gaseous WCl5(NHMe), name: pentachloro(methylamido)tungsten by ωB97X-D3(BJ) -> largest Cl-W-N angle 175 degrees
gaseous WCl3(NH2), name: amidotrichlorotungsten by ωB97X-D3(BJ) -> largest Cl-W-N angle 115 degrees